Simulation summary

compound & symmetry & system & functional & result \\
\hline
monoclinic NbPd$_{8}$Pt$_{2}$Ta & C2/m & +4.5% uniaxial strain along [100], other dimensions held & HSE06 hybrid DFT & near-Fermi-level density of states (DOS, window half-width ≈ 0.4 eV) 0.416 states/eV per atom; energy relative to the unstrained structure 26.01 meV/atom; longitudinal stress in uniaxial tension (+) or compression (−) 11.37 GPa \\
MgNi2Al & Fm-3m & - & PET-OMAD-S (machine-learned potential) & mean atomic volume 12.5 A^3/atom \\